Calculated properties

Q: What does DFT (r2SCAN) give for Y5Te3 (Pnma)?
A: The bulk modulus is 62 GPa.

Q: What does DFT (r2SCAN) give for TiMoPd₆ (Pmm2)?
A: The bulk modulus is 210 GPa.

Task: estimate the r2SCAN+rVV10 result for CsSc₃Te₄ (P6₃/mmc).
Answer: bulk modulus 47 GPa

Task: estimate the DFT (r2SCAN) result for Tl2GeF6 (P-3m1).
Answer: bulk modulus 32 GPa

Q: What does DFT (r2SCAN) give for Zr₃TiO (Pm3̄m)?
A: The bulk modulus is 138 GPa.

Task: estimate the r2SCAN+U result for ilmenite-type MgMnO₃.
Answer: bulk modulus 182 GPa

Q: What does DFT (r2SCAN) give for Hf₂ZrGaN (Cmcm)?
A: The bulk modulus is 165 GPa.

Task: estimate the r2SCAN+rVV10 result for PrAsTe (Pnma).
Answer: bulk modulus 67 GPa